{"formula": "cubic Sr3NiO", "sg": "Pm-3m, #221", "xc": "r2SCAN+rVV10", "calculated band gap [eV]": 0.00}
{"formula": "hexagonal ReCo3", "sg": "P63/mmc, #194", "case": "cell parameters taken from ReIr3", "xc": "WC", "remark": "doubtful", "density of states within about 0.2 eV of the Fermi level [states/eV per atom]": 1.218}
{"formula": "tetragonal ordered AlP0.2As0.4Sb0.4", "sg": "I-4m2, #119", "xc": "PET-OMAD-S+D3(BJ) (machine-learned potential)", "remark": "without LO-TO splitting", "highest zone-center phonon frequency [cm⁻¹]": 404}
{"formula": "orthorhombic BeHg3TeS3", "sg": "Amm2, #38", "xc": "HSE06", "calculated smallest direct gap [eV]": 0.868, "median energy of the optical transitions [eV]": 5.260}
{"formula": "Ce3Ni2B2N3", "sg": "I4/mmm", "xc": "HSE06", "calculated band gap [eV]": 0.00}
{"formula": "tetragonal CdPt2Al", "sg": "P4/mmm, #123", "xc": "SevenNet-l3i5 (machine-learned potential)", "shear modulus (Hill average) [GPa]": 32.21, "Young's modulus (Hill average) [GPa]": 90.97, "elastic constant C11 [GPa]": 220.6, "elastic constant C12 [GPa]": 137.6, "elastic constant C13 [GPa]": 151.4, "elastic constant C33 [GPa]": 237.2}
{"formula": "SrMn2N3", "sg": "Cmcm", "case": "-1.5% biaxial strain in the (010) plane", "xc": "r²SCAN", "lattice constant a [Å]": 7.346, "lattice constant b [Å]": 9.654, "lattice constant c [Å]": 4.609, "density [g/cm³]": 4.867, "mean distance to the nearest neighbour [Å]": 1.974, "shortest distance from Mn to its first shell of neighbours [Å]": 1.758}
{"formula": "orthorhombic Fe2Pd6Au", "sg": "Fmmm, #69", "case": "antiferromagnetic order between adjacent (010) planes", "xc": "r2SCAN-L", "density of states within about 0.4 eV of the Fermi level [states/eV per atom]": 0.788, "largest spin moment on one atom [μB]": 3.180}
{"formula": "CI3F3Si", "sg": "C2/m", "case": "at 1.5 GPa", "xc": "r2SCAN+D3(BJ)+SOC", "volume [Å³ per atom]": 25.2}
{"formula": "monoclinic ordered Hf0.5Zr0.5Se0.5Te2.5", "sg": "Pm, #6", "xc": "r2SCAN+rVV10", "remark": "doubtful: it includes the strain energy of another functional's geometry", "formation energy [eV per atom]": -0.83}
{"formula": "HfTi2Cr2N5", "sg": "R3m", "case": "+0.8% biaxial strain in the (0001) plane", "xc": "HSE12", "calculated band gap [eV]": 0.00}
{"formula": "TaPt3Se8", "sg": "C2/m", "case": "+1.6% uniaxial strain along [001]", "xc": "HSE06+D3(BJ)", "density of states within about 0.4 eV of the Fermi level [states/eV per atom]": 0.236, "energy relative to the unstrained cell [meV/atom]": 1.751, "uniaxial stress, positive in tension [GPa]": 1.722}
{"formula": "tetragonal YPt2B2C", "sg": "I4/mmm, #139", "case": "-2% uniaxial deformation along [001]", "xc": "HSE06", "volume [Å³ per atom]": 12.6}
{"formula": "hexagonal CdCeCu2", "sg": "P63/mmc, #194", "xc": "MS1", "largest spin moment on one atom [μB]": 0.767}
{"formula": "Ti2Pt2S6TeSe", "sg": "P1", "xc": "HSE06+D3(BJ)", "calculated smallest direct gap [eV]": 1.141}
{"formula": "U3Fe2NiAl3", "sg": "P-62m", "xc": "MACE-MPA-0 (machine-learned potential)", "formation energy [eV per atom]": -0.25}
{"formula": "triclinic C7H9NO6S", "sg": "P-1, #2", "case": "0.5 GPa", "xc": "r2SCAN+D3(BJ)", "longest distance from S to its first shell of neighbours [Å]": 1.572, "change in volume [%]": -2.249}
{"formula": "tetragonal GdAgS2", "sg": "I41md, #109", "xc": "HSEsol", "largest spin moment on one atom [μB]": 6.964}
{"formula": "rhombohedral LiVC2O6", "sg": "R-3, #148", "xc": "rMS-RPBEl", "remark": "doubtful: it includes the strain energy of another functional's geometry", "formation energy [eV per atom]": -1.65}
{"formula": "tetragonal Sr3Mo2Se7", "sg": "I4/mmm, #139", "xc": "PBEsol", "calculated band gap [eV]": 0.00}
{"formula": "trigonal SrLaZn2Si2", "sg": "P-3m1, #164", "case": "biaxially strained by +0.75% in the (0001) plane", "xc": "PBEsol", "density of states within about 0.2 eV of the Fermi level [states/eV per atom]": 0.426, "energy relative to the unstrained cell [meV/atom]": 1.084, "mean in-plane stress, positive in tension [GPa]": 1.163}
{"formula": "rhombohedral CoPd5", "sg": "R32, #155", "case": "biaxially strained by -3% in the (0001) plane", "xc": "LDA", "density of states within about 0.2 eV of the Fermi level [states/eV per atom]": 1.320, "spin polarisation near the Fermi level [%]": -51.27, "largest spin moment on one atom [μB]": 2.062}
{"formula": "body-centered cubic Nb", "xc": "ADP (force field)", "shear modulus (Hill average) [GPa]": 52.36, "Young's modulus (Hill average) [GPa]": 141.0, "elastic constant C11 [GPa]": 225.7, "elastic constant C12 [GPa]": 117.0, "elastic constant C44 [GPa]": 51.06, "Poisson's ratio (Hill average)": 0.347, "expt.": "shear modulus = 37.5 GPa (bcc), Young's modulus = 105 GPa (293 K, isotropic aggregate), C11 = 245 GPa (bcc), C12 = 132 GPa (single crystal, 298 K), C44 = 28.2 GPa (bcc, single crystal, 298 K), Poisson's ratio = 0.397 (293 K, isotropic aggregate)"}
{"formula": "GaVSe4", "sg": "Pnc2", "xc": "LDA", "remark": "doubtful: the average over energy may be far from the value at the Fermi level itself, and can even change the other way", "density of states within about 0.4 eV of the Fermi level [states/eV per atom]": 0.568}